HSE06 ΔSCF on r2SCAN+rVV10 geometries run on bare monoclinic HfO2(001), N atom (bonded to 2 C and Hf, and to Hf of the surface; N-C 1.47 Å, N-Hf 2.29 Å, N-surface Hf 2.22 Å) of intact adsorbed HfCp(NMe2)3, coverage 0.95 per nm² (remark: not checked against measurements; the surface is metastable, as it has a lower form; partly dissociated, with a bond stretched by over 18%; a bond of the surface opens) finished: core-level N 1s binding-energy shift relative to N bonded to 2 C and Hf in gaseous HfCp(NMe2)3, a mean over 3 such atoms = 0.41 eV
PBEsol ΔSCF on r2SCAN+rVV10 geometries run on α-cristobalite SiO2(101) with 4.9 single silanols per nm², N atom (in Cl3H2NTa; bonded to 2 H and Ta) of the adsorbed product of the step O-TaCl4* + NH3 → O-TaCl3(NH2)* + HCl (earlier: TaCl5 binds at O-H and loses Cl as HCl), coverage 0.61 per nm² (remark: not checked against measurements; the product may have lower forms) finished: N 1s CLS relative to N coordinated to 3 H in an isolated NH₃ molecule = -0.99 eV